Crystal  Space group  System  Method  Result
Ti6Pb2O  P-3m1  lead-site manganese, sublattice concentration 1/6  LDA  density of states within about 0.4 eV of the Fermi level 1.088 states/eV per atom; spin polarisation near the Fermi level 5.09 %; net spin moment of the cell 2.995 μB; largest spin moment on one atom 3.303 μB
Zr3FeAl3Si2  P31m  -  r2SCAN  density of states within about 0.4 eV of the Fermi level 0.596 states/eV per atom
WRuGe2  Fm-3m  neutral tungsten on the germanium site, 32 atoms per supercell  PBEsol  density of states within about 0.4 eV of the Fermi level 0.924 states/eV per atom
Ti4N2AsSb  P-6m2  nitrogen-site selenium, sublattice concentration 1/8  mTASK  density of states within about 0.4 eV of the Fermi level 0.446 states/eV per atom
GdTi2Ir2  Fmmm  -  HSE06  density of states within about 0.4 eV of the Fermi level 0.556 states/eV per atom; spin polarisation near the Fermi level 9.89 %; largest spin moment on one atom 7.339 μB
LaRu2In2B  P4/mmm  neutral vacancy on the ruthenium sublattice, 24 atoms per supercell  r2SCAN  density of states within about 0.4 eV of the Fermi level 0.466 states/eV per atom
Rh3Pb2S2  R-3m  lead-site cadmium (6-fold site), sublattice concentration 1/8  r2SCAN  density of states within about 0.4 eV of the Fermi level 0.394 states/eV per atom
Hf2Pd3Ag  P4mm  neutral carbon interstitial, 24 atoms per supercell  TASK  density of states within about 0.4 eV of the Fermi level 0.273 states/eV per atom
Ca5Zn2Sb  Fmmm  neutral vacancy on the antimony sublattice, 32 atoms per supercell  r2SCAN+SOC  density of states within about 0.4 eV of the Fermi level 0.823 states/eV per atom
Nb5Co6Pt  Immm  -  HSE06  density of states within about 0.4 eV of the Fermi level 0.720 states/eV per atom
La6Sb2AsTe3  P-1  -  LDA  density of states within about 0.4 eV of the Fermi level 0.398 states/eV per atom
WPt2  Immm  platinum-site indium, doped with 25% indium  HSEsol  density of states within about 0.4 eV of the Fermi level 0.458 states/eV per atom
fluorite protactinium dioxide  -  -  r2SCAN  density of states within about 0.4 eV of the Fermi level 0.877 states/eV per atom
Mg6AuBi2  P-62m  neutral magnesium on the bismuth site, 27 atoms per supercell  PBEsol+SOC  density of states within about 0.4 eV of the Fermi level 0.312 states/eV per atom
W4Mo  I4/m  -  HSE06  density of states within about 0.4 eV of the Fermi level 0.375 states/eV per atom
Y3ZnN(100)  Cmcm  slab thickness = 7.0 Å  PBEsol  density of states within about 0.4 eV of the Fermi level 0.728 states/eV per atom
MnFe3Co3  Fmm2  -  r2SCAN-L  density of states within about 0.4 eV of the Fermi level 0.924 states/eV per atom; spin polarisation near the Fermi level -15.47 %; largest spin moment on one atom 2.611 μB
Ba2VS4  I4/mmm  vanadium-site indium, sublattice concentration 1/5  r2SCAN+rVV10  density of states within about 0.4 eV of the Fermi level 0.281 states/eV per atom; spin polarisation near the Fermi level 77.17 %; net spin moment of the cell 3 μB; largest spin moment on one atom 0.905 μB
CaTiSb2  R-3m  -  PBEsol  density of states within about 0.4 eV of the Fermi level 0.485 states/eV per atom
ScRhNiZn  F-43m  neutral Zn-on-Sc antisite, 32-atom cell  HSE06  density of states within about 0.4 eV of the Fermi level 0.287 states/eV per atom
Ti5Si3  P63/mcm  Fe substituting for Si, 1 in 12  HSE06  density of states within about 0.4 eV of the Fermi level 0.475 states/eV per atom
Hf3Rh3Ni2B  P-62m  neutral boron on the nickel site, 27 atoms per supercell  r2SCAN  density of states within about 0.4 eV of the Fermi level 0.366 states/eV per atom
CaRh2Si2  I4/mmm  -  r2SCAN+SOC  density of states within about 0.4 eV of the Fermi level 0.328 states/eV per atom
W4MoGe5Si5  Cm  -  HSE06  density of states within about 0.4 eV of the Fermi level 0.096 states/eV per atom